Simulation summary

[DFT-HSE06] NiSe6I2 (#2): calculated direct gap E_g^dir = 1.56 eV
[r²SCAN+rVV10] TlLa2CuTe4 (Cmcm): calculated direct gap E_g^dir = 1.07 eV
[DFT-HSE06] tungsten(IV) telluride (WTe2) (#187): calculated direct gap E_g^dir = 1.43 eV
[DFT-HSE06] BaGe2As2 (#105): calculated direct gap E_g^dir = 0.89 eV